1. alpha-Li₂O (110), 14.6 Å thick: HSE06 electron affinity 1.09 eV